DD-PBE0 predicts that substitutional F on the O site in amorphous In-Zn-O (In:Zn = 1:2) (at an O site originally bonded to Zn at 1.95 Å, In at 2.15 Å, In at 2.23 Å, Zn at 2.46 Å, In at 2.48 Å) (remark: a learned potential made the glass; not checked against measurements; one site in one model) has an O vacancy filling energy relative to ½F₂ (q = 0 empty, q = +1 filled, EF at the CBM, negative if exothermic) of -5.15 eV and an O vacancy filling energy relative to ½F₂ (q = +2 empty, q = +1 filled, EF at the CBM, negative if exothermic) of -4.03 eV.
DFT-r2SCAN gives F on O's site in amorphous In-Zn oxide (In:Zn = 1:3) (at an O site originally bonded to Zn at 1.99 Å, Zn at 2.02 Å, In at 2.13 Å, In at 2.30 Å) (remark: a learned potential made the glass; not checked against measurements; one site in one model; includes a lasting rearrangement of the glass) an O vacancy filling energy relative to ½F₂ (q = 0 empty, q = +1 filled, EF at the CBM, negative if exothermic) of -5.12 eV and an O vacancy filling energy relative to ½F₂ (q = +2 empty, q = +1 filled, EF at the CBM, negative if exothermic) of -4.45 eV.
HISS gives substitutional N on the O site in amorphous In-Ga-O (In:Ga = 1:5) (per-site values, averaged) (remark: a learned potential made the glass; not checked against measurements, and a related check on crystals missed) an O vacancy filling energy relative to ½N₂ (q = 0 empty, q = -1 filled, EF at the CBM, negative if exothermic) of -1.16 eV.
DFT-HSE06 gives substitutional Cl on the O site in amorphous Ga-Zn-O (Ga:Zn = 1:1) (at the oxygen site bound to gallium at 1.86 and 1.87 Å and to zinc at 1.93 Å before defect formation) (remark: a learned potential made the glass; not checked against measurements; one site in one model) an O vacancy filling energy relative to ½Cl₂ (q = 0 empty, q = +1 filled, EF at the CBM, negative if exothermic) of -1.28 eV and an O vacancy filling energy relative to ½Cl₂ (q = +2 empty, q = +1 filled, EF at the CBM, negative if exothermic) of -2.58 eV.